| compound | symmetry | system | functional | result |
|---|---|---|---|---|
| monoclinic CuBr₂·4H₂O | P2₁/c | - | r²SCAN+rVV10 | E_hull 0.0 meV per atom; atomisation energy per atom 3.42 eV/atom; crystal density 2.95 g/cc |
| Ti2NbIr | Fm-3m | 193Ir Mössbauer spectrum | r²SCAN | Ir Mössbauer isomer shift with respect to iridium metal 1.65 mm/s; ΔEQ(Ir) 0.00 mm/s |